* chlorine (space group Cmce, no. 64): G0W0@r2SCAN G₀W₀ onset energy for fast impact ionization by hot electrons 12.8 eV, one-shot GW band gap adopted for the impact-ionization rate calculation 6.79 eV, onset energy of fast impact ionization for holes (G0W0) 12.6 eV, electron lifetime τ(E_c + 15 eV) from G_0W_0 3.01 fs
* benitoite-type BaO9Si4: G0W0@r2SCAN G₀W₀ onset energy for fast impact ionization by hot electrons 14.57 eV, one-shot GW band gap adopted for the impact-ionization rate calculation 7.65 eV, onset energy of fast impact ionization for holes (G0W0) 18.2 eV, electron lifetime τ(E_c + 15 eV) from G_0W_0 6.60 fs
* BaO4Sn3 (space group P-62c, no. 190): G0W0@r2SCAN G₀W₀ onset energy for fast impact ionization by hot electrons 5.86 eV, one-shot GW band gap adopted for the impact-ionization rate calculation 3.05 eV, onset energy of fast impact ionization for holes (G0W0) 5.1 eV, electron lifetime τ(E_c + 15 eV) from G_0W_0 0.67 fs
* As4Ga3HgInS (space group R3m, no. 160): G0W0@r2SCAN G₀W₀ onset energy for fast impact ionization by hot electrons 5.86 eV, one-shot GW band gap adopted for the impact-ionization rate calculation 0.46 eV, onset energy of fast impact ionization for holes (G0W0) 4.5 eV, electron lifetime τ(E_c + 15 eV) from G_0W_0 0.56 fs
* germanium-I: G0W0@r2SCAN G₀W₀ onset energy for fast impact ionization by hot electrons 4.89 eV, one-shot GW band gap adopted for the impact-ionization rate calculation 0.71 eV, onset energy of fast impact ionization for holes (G0W0) 4.7 eV, electron lifetime τ(E_c + 15 eV) from G_0W_0 0.51 fs
* CdI2-type silicon disulfide: G0W0@r2SCAN G₀W₀ onset energy for fast impact ionization by hot electrons 8.14 eV, one-shot GW band gap adopted for the impact-ionization rate calculation 2.74 eV, onset energy of fast impact ionization for holes (G0W0) 4.5 eV, electron lifetime τ(E_c + 15 eV) from G_0W_0 0.85 fs
* wurtzite gallium arsenide (space group P63mc, no. 186): G0W0@r2SCAN G₀W₀ onset energy for fast impact ionization by hot electrons 5.54 eV, one-shot GW band gap adopted for the impact-ionization rate calculation 1.39 eV, onset energy of fast impact ionization for holes (G0W0) 4.9 eV, electron lifetime τ(E_c + 15 eV) from G_0W_0 0.54 fs; vs measured: GaAs (phase not stated): band gap 1.42 eV (approximate, undoped)
* KSnO2 (space group P-1): G0W0@r2SCAN G₀W₀ onset energy for fast impact ionization by hot electrons 8.09 eV, one-shot GW band gap adopted for the impact-ionization rate calculation 4.40 eV, onset energy of fast impact ionization for holes (G0W0) 6.0 eV, electron lifetime τ(E_c + 15 eV) from G_0W_0 1.06 fs
* NbO4Zr (space group C2/m, no. 12): G0W0@r2SCAN G₀W₀ onset energy for fast impact ionization by hot electrons 7.32 eV, one-shot GW band gap adopted for the impact-ionization rate calculation 1.68 eV, electron lifetime τ(E_c + 15 eV) from G_0W_0 0.98 fs
* AlSb (space group F-43m): G0W0@r2SCAN G₀W₀ onset energy for fast impact ionization by hot electrons 4.94 eV, one-shot GW band gap adopted for the impact-ionization rate calculation 1.99 eV, onset energy of fast impact ionization for holes (G0W0) 4.7 eV, electron lifetime τ(E_c + 15 eV) from G_0W_0 0.43 fs; vs measured: band gap 1.63 eV (zincblende)
* Li2S3Sn2 (space group C2/m, no. 12): G0W0@r2SCAN G₀W₀ onset energy for fast impact ionization by hot electrons 4.69 eV, onset energy of fast impact ionization for holes (G0W0) 4.6 eV, electron lifetime τ(E_c + 15 eV) from G_0W_0 0.50 fs, one-shot GW band gap adopted for the impact-ionization rate calculation 2.02 eV
* CaCdF4 (space group I41/amd, no. 141): G0W0@r2SCAN G₀W₀ onset energy for fast impact ionization by hot electrons 15.06 eV, one-shot GW band gap adopted for the impact-ionization rate calculation 8.30 eV, onset energy of fast impact ionization for holes (G0W0) 17.3 eV, electron lifetime τ(E_c + 15 eV) from G_0W_0 8.69 fs